Ge-decorated Mo(110)–bcc Ta(110) coincidence interface, interfacial solute density of one atom per 0.63 nm², 9:8 surface cells in coincidence at 19.5°, tantalum layer strained by 1.1% and 1.1%
functional: r2SCAN
remark: not checked against measurements; an idealized interface, with no sites tried inside the Ta; an atom of the conductor has entered the other material
free-surface segregation energy E_seg (substitutional site in bulk Mo → Ta fracture surface, negative if bound): -2.17 eV

Bi at the Σ13 (431)[-111] symmetric tilt grain boundary in bcc Mo, one solute atom per 1.01 nm²
functional: r2SCAN
remark: not checked against measurements
free surface segregation energy E_seg (bulk Mo substitutional reference, as-cleaved solute site, exothermic negative): -3.90 eV

Mg at the Mo(110)/TaN(0001) coincidence interface with N-terminated WC-type TaN, solute coverage 1 atom per 1.05 nm², 15:14 coincidence cell, 0.4° rotation, TaN strained 1.4% and -0.7%
functional: r2SCAN
remark: not checked against measurements; an idealized interface, with no sites tried inside the TaN; the fracture surfaces are metastable
free-surface segregation energy in molybdenum, solute on the Mo fracture surface, referenced to a bulk substitutional site (negative if bound): -1.81 eV